{"formula": "4H-carborundum", "case": "Cl replacing C (ClC), 4H polytype, C(h) site, neutral charge state, 1 unpaired electron, defect concentration 1×10²⁰ cm⁻³, directionally averaged", "xc": "HSE06 (partly with r2SCAN force constants) + T-matrix and Boltzmann transport", "remark": "the same calculation in r2SCAN missed its lab check; leaves out scattering by the defect's spin or reorientation; from a small supercell, whose images affect the defect strongly", "phononic thermal conductivity k_ph at 200 K [W/m·K]": 414, "phononic thermal conductivity k_ph at 400 K [W/m·K]": 162, "phononic thermal conductivity k_ph at 600 K [W/m·K]": 108}